Calculations on monoclinic Co6FeZr2 (C2/m) with r²SCAN yield a number of 4d electrons per zirconium atom in filled states of 3.3, a normalized first moment of the occupied Zr 4d projected density of states about EF of -2.63 eV, a number of 3d electrons per iron atom in filled states of 6.7, a normalized first moment of the occupied Fe 3d projected density of states about EF of -3.03 eV, a number of 3d electrons per cobalt atom in filled states of 7.8 and a normalized first moment of the occupied Co 3d projected density of states about EF of -2.65 eV.

Calculations on monoclinic SbSe3Si2Y6 (C2/m) with r²SCAN+rVV10 yield a number of 5p electrons per antimony atom in filled states of 3.9, a normalized first moment of the occupied Sb 5p projected density of states about EF of -2.69 eV, a number of 4p electrons per selenium atom in filled states of 4.7 and a normalized first moment of the occupied Se 4p projected density of states about EF of -4.46 eV.

With r²SCAN+rVV10, we obtain for rhombohedral Pu3Rb4SnTe8 (R-3m) a number of 4p electrons per rubidium atom in filled states of 6.0, a normalized first moment of the occupied Rb 4p projected density of states about EF of -11.40 eV, a number of 6d electrons per plutonium atom in filled states of 2.2, a number of 5f electrons per plutonium atom in filled states of 5.3, a normalized first moment of the occupied Pu 5f projected density of states about EF of -1.12 eV and a number of 5s electrons per tin atom in filled states of 1.9.

With r²SCAN, we obtain for Ni9Pt2Sb (P4/mmm) a number of 5p electrons per antimony atom in filled states of 3.6 and a normalized first moment of the occupied Sb 5p projected density of states about EF of -5.40 eV.

Calculations on monoclinic C4H8ClN (P21/c) with r²SCAN+rVV10 yield a number of 2p electrons per carbon atom in filled states of 2.9, a barycentre of the filled part of the C 2p band referenced to the valence band edge Ev of -3.89 eV, a number of 1s electrons per hydrogen atom in filled states of 0.6, a barycentre of the filled part of the H 1s band referenced to the valence band edge Ev of -5.72 eV, a number of 2p electrons per nitrogen atom in filled states of 3.9 and a barycentre of the filled part of the N 2p band referenced to the valence band edge Ev of -6.95 eV.

With r²SCAN+rVV10, we obtain for CsHIBr (Pm) a number of 5p electrons per cesium atom in filled states of 6.0, a barycentre of the filled part of the Cs 5p band referenced to the valence band edge Ev of -7.12 eV, a number of 1s electrons per hydrogen atom in filled states of 0.7, a barycentre of the filled part of the H 1s band referenced to the valence band edge Ev of -5.07 eV, a number of 5p electrons per iodine atom in filled states of 5.5 and a barycentre of the filled part of the I 5p band referenced to the valence band edge Ev of -0.51 eV.

With r²SCAN, we obtain for cubic AuCu4Pd (F-43m) a number of 4d electrons per palladium atom in filled states of 9.5, a normalized first moment of the occupied Pd 4d projected density of states about EF of -2.51 eV, a number of 3d electrons per copper atom in filled states of 9.8, a normalized first moment of the occupied Cu 3d projected density of states about EF of -2.84 eV, a number of 5d electrons per gold atom in filled states of 9.7 and a normalized first moment of the occupied Au 5d projected density of states about EF of -4.59 eV.

Calculations on VB2O4 (C2/c) with r²SCAN+U yield a number of 3d electrons per vanadium atom in filled states of 3.5, a barycentre of the filled part of the V 3d band referenced to the valence band edge Ev of -0.90 eV, a number of 2p electrons per boron atom in filled states of 1.0, a barycentre of the filled part of the B 2p band referenced to the valence band edge Ev of -8.12 eV, a number of 2p electrons per oxygen atom in filled states of 4.9 and a barycentre of the filled part of the O 2p band referenced to the valence band edge Ev of -6.10 eV.